Calculated properties

DyO4N in Aem2 | hybrid DFT (HSE06) (remark: 4f moments left out) | total magnetic moment per atom: 0.0 μ_B/atom
LiBa2Rh in R3m | r²SCAN+rVV10 | total magnetic moment per atom: 0.0 μ_B/atom
CoTeO4 in P21/c | DFT (r2SCAN) | total magnetic moment per atom: 0.0 μ_B/atom
Ag3K2CsAs2 in R-3m | r²SCAN+rVV10 | total magnetic moment per atom: 0.0 μ_B/atom
KHg(OCN)3 in Pnma | hybrid DFT (HSE06) | total magnetic moment per atom: 0.0 μ_B/atom
ThLu3 in P63/mmc | DFT (r2SCAN) (remark: the magnetic order is undecided) | total magnetic moment per atom: 0.2 μ_B/atom
AgMgGaTe3 in I-42d | DFT (r2SCAN) | total magnetic moment per atom: 0.0 μ_B/atom
La2SbS5 in Pbam | hybrid DFT (HSE06) | total magnetic moment per atom: 0.0 μ_B/atom